* α-Al2O3 (0001) (hydroxylated, bridging OH: 15.3 nm⁻²), Nb atom (bonded to 5 O, and to O of the surface) of intact adsorbed Nb(OEt)5, surface coverage 0.73 nm⁻²: r²SCAN ΔSCF on r²SCAN+rVV10 geometries (remark: not checked against measurements; less sure, as electrons probably drifted into a level that the hole pulls down; less sure for a transition metal in a compound) core-level Nb 3d5/2 binding-energy shift (relative to Nb bonded to 5 O in gaseous Nb(OEt)5) -0.63 eV, final-state (screening) part of the Nb 3d5/2 shift (relative to Nb bonded to 5 O in gaseous Nb(OEt)5) -0.97 eV